Computed values

crystal	symmetry	case	theory	remark	result
ordered Sn0.5Si0.25Ge0.25O2	#71	-	r²SCAN	-	calculated E_gap 2.24 eV
(110) zinc-blende CoN surface	-	t_film = 9.0 Å	PW91	doubtful: it includes the strain energy of another functional's geometry	specific surface energy 1.15 J/m²
PbZnTe2	#186	two-dimensional crystal, 1L	r²SCAN+D3(BJ)	-	calculated direct gap Eg,dir 1.822 eV
(100) PdAg3 surface	#139	t_film = 4.1 Å	LDA	doubtful: it includes the strain energy of another functional's geometry	specific surface energy 1.48 J/m²
(100) IrPtSi2 surface	#31	t_film = 3.5 Å	PBEsol	-	work function Φ 4.72 eV
(010) orthorhombic InS surface	-	t_film = 21.4 Å	r²SCAN	-	work function Φ 4.52 eV
ordered Sn0.5Ge0.5S0.25Se0.75	#6	two-dimensional crystal, 1L	rev-vdW-DF2	doubtful	me* 0.45 m₀
MoVS4	#187	Cl_S (next to 3 Mo), 1 of 16 replaced	PBE+D3(BJ)	-	lattice constant a 3.137 Å; cell length c 11.69 Å; doped-site bond distance d_avg, averaged over the 3 nearest neighbours 2.453 Å; volume change per atom -1.393 %